DFT results

r2SCAN predicts that CoTa2Ti2 (I4/mmm) has a nearest-neighbour bond length d(Ti–Co) of 2.65 Å and a nearest-neighbour bond length d(Ti–Ta) of 2.82 Å.
r2SCAN gives Ir3SmB2 (P6/mmm) a nearest-neighbour bond length d(Ir–B) of 2.22 Å and a nearest-neighbour Sm–Sm distance of 3.13 Å.
r2SCAN predicts that Al6Co5Fe (Cmmm) has a nearest-neighbour bond length d(Fe–Al) of 2.43 Å and a nearest-neighbour bond length d(Co–Al) of 2.44 Å.
r2SCAN gives BiNi2La5 (I4/mcm) a nearest-neighbour bond length d(La–Ni) of 3.03 Å and a nearest-neighbour bond length d(La–Bi) of 3.49 Å.